Within transition-state theory on PBE0-D3(BJ), the gas-phase reaction NbMe5 + NH3 → NbMe4(NH2) + CH4 (remark: not checked against measurements; the barrier from the reactants' complex may be much higher) is found to have a log10 of the rate per molecule in s⁻¹ under 100 Pa of the co-reactant (200 °C) of -2.8, a log10 of the rate per molecule in s⁻¹ under 100 Pa of the co-reactant (300 °C) of -2.0 and a log10 of the rate per molecule in s⁻¹ under 100 Pa of the co-reactant (400 °C) of -1.3.
Within DD-RSH-CAM, sulfur on the silicon site (SSi) in B20 ruthenium monosilicide (remark: a charge may not be stable; a further charge may be stable; this method missed its lab check) is found to have a highest stable charge of 2 e.